1. SbAlF6 in R-3: RPA@r2SCAN energy of formation -2.98 eV per atom
2. Ti3Ag2Al in P4/mmm: PET-OMat-S (machine-learned potential) lowest optical phonon at the zone centre (negative if imaginary) 74.76 cm⁻¹